DFT results

Mn diffusion along the Ru(0001)/Ti-terminated TiN(111) coincidence interface, near-coincidence 16:13 cell, rotated through 13.9°, TiN layer under 0.3% and 0.3% in-plane strain by RPBE (remark: the same calculation in r2SCAN missed its lab check; an idealized interface) -> relative stability of substitutional Mn (energy above the lowest-energy Mn state there) 0.00 eV, relative energy of the substitutional Mn–vacancy pair on Ru sites, referenced to the most stable Mn state there 1.50 eV, energy of the Mn interstitial/interstitialcy relative to the lowest-energy Mn configuration there 3.22 eV